DFT results

SevenNet-0 (machine-learned potential) gives NaAgTaSbO6 (space group No. 146) a mixing energy relative to Ag2TaSbO6 and Na2TaSbO6 in the R-3 structure of -0.403 meV per atom.